Simulation summary

Within rev-vdW-DF2//r²SCAN+rVV10, the reaction N-H* + AlH3(NEtMe2) → N-AlH2(NEtMe2)* + H2 (first ligand exchange) on AlN(10-10) passivated with one NH2 group per top-layer Al and one H atom per top-layer N (0.93 nm² cell) (remark: not checked against measurements) is found to have a ΔE_ads of the pre-reaction complex (negative when bound) of -0.90 eV, an E_rxn (non-interacting reactants to non-interacting products) of -0.93 eV, an E(adsorbed products before desorption) − E(separated reactants) of -0.95 eV and a ΔE_des (gaseous product) of 0.03 eV.
Lu on Hf's site next to a vacancy of O in monoclinic HfO2 (P21/c) (charge 0, spin 1/2, on the O site with 3 Hf at a mean 2.08 Å, about C1 symmetry, nucleus: Hf with 7 O at 2.04 to 2.25 Å, 3.38 Å from the atom with the most spin) was studied in DD-PBE0 on HSE06 geometries, where its Voronoi atomic spin population ρ equals 0.005 electrons.
Within optB88-vdW//rev-vdW-DF2, the elementary step MoO2I2* + H* ⟶ MoO2I* + HI* on H-precovered Mo(321) at 10.8 H per nm² (1.11 nm² cell) (remark: the same calculation in rev-vdW-DF2 missed its lab check on clean surfaces' barriers; the layer rearranges into a higher form than its reference, and a lower one may exist; the path's real top is probably higher; only an estimate, as no saddle converged; the clean surface's value is doubtful) is found to have an E_TS(covered) − E_TS(clean), both relative to the gas phase of 2.41 eV.
Within HSE06-D3(BJ)//r²SCAN+rVV10, the reaction Zr* + 4 F* + HBr(g) → ZrF3Br(g) + HF(g) at the added Zr atom (originally bonded to 6 F) on β-phase ZrF4(100) with a single added ZrF4 unit (1.54 nm² cell) (remark: r2SCAN+rVV10 missed its lab check on which materials etch) is found to have an overall reaction energy per atom removed of 1.76 eV.
Within HSE06, a defect pair of Se at a substitutional site and Ni at an interstitial site (Se_Si–Ni_i) in silicon (net spin 1 μB at charge +1 and 0 μB at charge 0) is found to have a (+1/0) thermodynamic transition level above the valence band edge of 0.80 eV and a (+1/0) thermodynamic transition level below the conduction band edge of 0.34 eV.
Within r2SCAN, a defect pair of S substituting for O and Sn substituting for Si (SO–SnSi) in alpha-quartz silica (P3221) (net spin 0 μB at charge 0 and 1 μB at charge -1) (remark: such energies were too low in their lab check) is found to have a vertical electron photoionization energy of the defect in charge state -1 of 3.23 eV and an E_em for hole capture at q = -1 (vertical, if radiative) of 3.38 eV.
Interstitial Mo in 4H-SiC (P63mc) (4H polytype, charge +2, spin 1, about Cs symmetry, nucleus: C with 4 Si at 1.86 to 2.07 Å and 1 Mo at 2.13 Å, 2.13 Å from the atom with the most spin) was studied in r²SCAN on HSE06 geometries (remark: the ground state is unsure; in a test radical the isotropic part was over 25% off the all-electron value), where its ¹³C isotropic hyperfine parameter a_iso equals 9.32 MHz and its b(¹³C) (where A∥ = a + 2b) equals -3.75 MHz.
Within HSE06, Cr on Hf's site in HfZrO4 (Pc) (polar orthorhombic phase, Hf and Zr in alternate (001) planes, charge -2, spin 2, about C1 symmetry, nucleus: O with 1 Hf at 2.04 Å and 2 Zr at 2.04 to 2.14 Å, 2.66 Å from the atom with the most spin) is found to have a net p-electron spin within the atom's projector augmented-wave sphere of 0.007 electrons.
The etch step CCl4(g) → CCl (on 3 Ti) + 3 Cl (each on 3 Ti) (CCl4 breaking its C-Cl bond) on TiN(111), Ti-terminated, no adsorbates (0.93 nm² cell) was studied in r²SCAN+rVV10 (remark: not checked against measurements; its electronic state is in doubt; r2SCAN+rVV10's magnetism here may be an artefact), where its energy of the product relative to the separated reactants equals -12.12 eV.
Within r2SCAN, a defect pair of N at a substitutional site and F at an interstitial site (N_Ge–F_i) in germanium (at the measured lattice, charge 0, C1 but nearly Cs symmetry, local vibrational mode: the 4th highest of 4) (remark: the structure may be metastable in r2SCAN) is found to have a harmonic vibrational wavenumber of 345 cm-1 and a harmonic vibrational frequency with the defect's ¹⁴N replaced by ¹⁵N of 336 cm-1.
Within r2SCAN, an O atom (bonded to 2 In, 1 Ga and 1 Zn; to 1 In, 1 Ga and 1 Zn without the defect; 2.70 Å from the defect) at interstitial H (charge -1; as H on metal; nearest metals Zn at 1.6 Å, Ga at 1.8 Å, Ga at 2.6 Å, Ga at 3.2 Å and In at 3.2 Å) in amorphous In-Ga-Zn-O (In:Ga:Zn = 1:2:1) (remark: not checked against measurements; a learned potential made the glass; usually not the lowest form at this charge; includes a lasting rearrangement of the glass; without the cell's charged background, about 0.2 eV higher per unit of positive charge; with the core hole its sign may differ) is found to have an initial-state O 1s core-level binding energy shift relative to the O average in the defect-free film of -0.43 eV and a change in the atom's initial-state O 1s binding energy on introducing the defect of -0.36 eV.
Y on W's site beside an adatom of H in free-standing monolayer 2H-WS2 was studied in rev-vdW-DF2 (remark: the same atoms are lower as another defect; not checked against measurements), where its pair binding energy (neutral pair from neutral constituents, positive = bound) equals 1.59 eV.
Within rev-vdW-DF2, the reaction SiH3SiH2* → SiH3* + SiH2* on Ru/Si-terminated CsCl-type RuSi(110) precovered with 8.2 Si per nm² (0.97 nm² cell) is found to have a r‡(Si–Si), breaking bond of 3.04 Å, a transition-state imaginary-mode wavenumber with immobile slab atoms, sign dropped of 13 cm-1, a Bader charge on the adsorbate in the transition state (net) of 0.27 e and a ΔZPE‡ (forward) of 0.00 eV.
A loss peak (mostly the symmetric C-H stretch of CH3 bonded to O) in the infrared difference spectrum (after less before, reacting groups only, field normal to the surface, 20 cm-1 line width) of the step OMe* → O* + CH3* (earlier: OMe is adsorbed alone) on bare Ru(0001) (1.0 nm² cell) was studied in r²SCAN+rVV10 (remark: such values missed their lab check in r2SCAN+rVV10; the product may have lower forms), where its ω_harm equals 3000 cm-1.
The reaction Ga(C2H5)2* → GaC2H5* + H* + C2H4(g) (β-hydride elimination; the group's β H atom goes to a surface Al atom that is three or more bonds from its site) at two bonded surface atoms (Al-H and As-Ga(C2H5)2) on otherwise clean AlAs(110) surface (1.36 nm² cell) was studied in rev-vdW-DF2//r²SCAN+rVV10 (remark: not checked against measurements), where its reaction energy to the separated products equals 1.18 eV, its reaction energy with products still adsorbed equals 0.66 eV and its energy required to desorb the gaseous product equals 0.52 eV.
Within r2SCAN, Re on Mg's site in MgO (Fm-3m) (net spin 3 μB at charge +2 and 2 μB at charge +1) (remark: from an extrapolated curve; such barriers missed their lab check, and real ones can be far lower) is found to have a classical electron trapping barrier from configuration-coordinate potential energy curves, defect charge +2 before capture of 0.60 eV.
Zr-doped InGaZnO4 (R3m, 4% of In sites, 4.9×10²⁰ cm⁻³) (crystal with Ga and Zn in separate layers, periodic array of neutral dopants, at the undoped r2SCAN lattice, no spin-orbit coupling) was studied in LAK on r²SCAN geometries (remark: not checked against measurements), where its Fermi level position above the conduction band edge of the undoped host in the rigid-band approximation (RBA) at the same electron count equals 0.762 eV and its DOS(E_F) of the pristine host under equivalent rigid-band electron doping equals 1.2e+21 per eV per cm³.
A Ga atom (with a share of the trapped electrons; neighbours O at 1.81, 1.98 and 2.02 Å; nearest metal Ga at 2.32 Å; 2.51 Å from the defect) at an O vacancy holding one H (charge -1; as H on metal; the missing O was bonded to 3 Ga; nearest metals Ga at 1.8 Å, Ga at 1.8 Å, Ga at 2.5 Å, Ga at 3.4 Å and Ga at 3.7 Å) in a-Ga-Zn-O (cation ratio Ga:Zn = 5:1) was studied in r²SCAN ΔSCF (remark: not checked against measurements; a learned potential made the glass; metals trap two of the electrons; without the cell's charged background, about 0.2 eV higher per unit of positive charge), where its Ga 2p core-level binding energy shift relative to the Ga average in the defect-free film equals -0.63 eV.
HCOO(ads) → CO2(ads) + H(ads) on the Pt(111) surface was studied in harmonic transition-state theory on optB88-vdW//rev-vdW-DF2 (remark: the same calculation in rev-vdW-DF2 missed its lab check on barriers), where its log10 k_fwd (s⁻¹) at 200 °C equals 2.8, its log10 k_fwd (s⁻¹) at 300 °C equals 4.6, its log10 k_fwd (s⁻¹) at 400 °C equals 5.9 and its log10 of the reverse rate constant in s⁻¹ at 300 °C, per site at unit coverages equals -2.1.
Within r²SCAN on an unrelaxed geometry taken from a crystal, gaseous Ni(thd)2(tmeda) (from the crystal with space group P21/c, 4 formula units per primitive cell) is found to have an energy of the S = 0 state relative to the S = 1 state of 173 kJ/mol.
NH2OH binding to [Bi(NH2OH)(H2O)7]³⁺ in water (giving [Bi(NH2OH)2(H2O)6]³⁺ + H2O) (ligand, in any protonation state: hydroxylamine) was studied in ωB97M-V/C-PCM//B3LYP-D4 with no outer waters (remark: the same calculation in ωB97M-V/SMD missed its lab check), where its binding constant expressed as log10 K at 25 °C equals 6.4.
the reaction CHCHCH* → C2H2* + CH* on Ni/Si-terminated NiSi(010) (axes b < a < c) was studied in harmonic transition-state theory on rev-vdW-DF2 (remark: this method missed its lab check on barriers; the barrier may be too low, as DFT didn't follow the whole path), where its log10 k_fwd (s⁻¹) at 200 °C equals 3.7, its log10 k_fwd (s⁻¹) at 300 °C equals 5.4, its log10 k_fwd (s⁻¹) at 400 °C equals 6.5 and its log10 of the reverse rate constant in s⁻¹ at 300 °C, per site at unit coverages equals 3.6.
A Ga atom (with a share of the trapped electrons; neighbours O at 1.90, 1.92 and 1.98 Å; nearest metal Ga at 2.54 Å; 2.54 Å from the defect) at interstitial H (charge -1; as a hydroxyl; nearest metals Ga at 2.4 Å, Ga at 2.5 Å, Ga at 2.5 Å, Ga at 2.7 Å and Ga at 2.8 Å) in a-In-Ga-O (cation ratio In:Ga = 1:5) was studied in HSE06 on r²SCAN geometries (remark: such values missed their lab check; a learned potential made the glass; metals trap two of the electrons, and in HSE06 such forms are almost never as stable as charge +1), where its ⁷¹Ga quadrupolar coupling constant C_Q equals 40.3 MHz and its quadrupolar asymmetry parameter η_Q equals 0.40.
Within PBEsol ΔSCF on HSE06 geometries, an O atom (bonded to 2 Si at 1.61 to 1.64 Å with an angle of 145°; 3.5 Å from the defect's centre; 1.0 Å into the amorphous SiO2 from the Si0.75Ge0.25/SiO2 interface at the channel's upper face) at an O vacancy with added H and OH (charge 0; 0.2 Å into the amorphous SiO2 from the Si0.75Ge0.25/SiO2 interface at the channel's upper face) in a stack of HfO2/SiO2/Si0.75Ge0.25(001) (channel strained to Si) (remark: atoms' shifts narrowly missed their lab check; one small model of the interface; the alloy is an ordered stand-in) is found to have an O 1s core-level shift relative to the same atom in the defect-free structure of 0.14 eV, a ΔE_B^initial(O 1s) vs. the same atom without the defect of 0.16 eV and a contribution of final-state screening to the oxygen 1s XPS shift compared with the same atom without the defect of -0.02 eV.
Within PBEsol, Co (P63/mmc) (in tension along [0001], other stresses relaxed) (remark: this method missed its lab check; in PBEsol an instability sets in before the peak) is found to have an ideal tensile strength (ITS, first local maximum in true stress) of 40.8 GPa and an ideal strength normalized by Young's modulus of 0.099.
Within PBEsol on r²SCAN+rVV10 geometries, a wurtzite Al0.67Sc0.33N(0001) thin-film capacitor with its top and bottom Mo(110) electrodes shorted together (8 cation planes thick, ordered alloy with zigzag chains of the rarer cation, at -2% biaxial strain, bcc Mo strained to fit the film, abrupt single-domain model) (remark: the same calculation in r2SCAN+rVV10 missed its lab check; the electrode is strained by up to 6.3%; includes any change in the interface's bonding) is found to have an n-type Schottky barrier for P away from the electrode relative to P toward it of -0.60 eV.
initially bare GaAs(110), after adsorbing 1.5 Br per nm² (1.35 nm² cell) was studied in r²SCAN+rVV10 (remark: from a provisional projection), where its average ICOHP of the Br-As bonds for added Br coordinated to 1 As equals -4.65 eV and its mean bromine–arsenic bond order (ICOBI) for added bromine bound to 1 As equals 0.86.
Within r²SCAN ΔSCF, an O atom (neighbours Ga at 1.82 Å (which has 4 O), Zn at 1.97 Å (4 O), In at 2.11 Å (5 O)) in amorphous In-Ga-Zn oxide (In:Ga:Zn = 3:1:1) (defect-free, quenched sample 7) (remark: not checked against measurements; a learned potential made the glass) is found to have an O 1s core-level binding energy shift relative to the O average in the defect-free film of 0.18 eV.
gaseous SiHClI2 (name: chlorodiiodosilane) was studied in binary-encounter-Bethe (BEB) theory on Hartree-Fock orbitals with an ωB97M-V threshold (remark: this method missed its lab check), where its maximum total EI cross section equals 16.1 Å².
CoCp2 adsorbed on fluorinated rutile TiO2(110), with 5.2 terminal F and 5.2 bridging F per nm² (coverage 0.87 per nm², intact) was studied in r²SCAN+rVV10 (remark: a self-trapped state could be lower; the gap nearly closes, so it's sensitive to the cell and method; the surface is metastable, as it has a lower form), where its q_ads (Bader, net) equals 0.98 e, its adsorption-induced vacuum level shift equals -3.52 eV and its unsigned net spin moment of the adsorbate by Hirshfeld population analysis equals 0.00 μB.
Within r²SCAN on HSE06 geometries, a defect pair of Ge substituting for Zr and an O monovacancy (GeZr–VO) in baddeleyite (zirconia) (charge -1, spin 1/2, on the O site with 3 Zr at a mean 2.09 Å, about C1 symmetry, nucleus: O with 3 Zr at 2.08 to 2.16 Å, 2.97 Å from the atom with the most spin) (remark: in a test radical the isotropic part was over 25% off the all-electron value) is found to have an a_iso(¹⁷O) of -9.51 MHz and an electron–nuclear dipolar coupling constant T for ¹⁷O (A∥ = A_iso + 2T) of -1.40 MHz.
Within RPBE on rescaled r²SCAN geometries, an unsupported (100) film with a thickness of 0.8 nm, made of copper dialuminide (I4/mcm) (8 atomic layers, both faces Al-terminated and cut 1.09 Å above the next Al layer, with 3.5 N atoms/nm² adsorbed in an ordered layer on the top face) (remark: not checked against measurements; partly reconstructed from the ideal cut) is found to have a [E(slab + n N) − E(slab) − (n/2) E(N2)]/n without ZPE of -0.65 eV.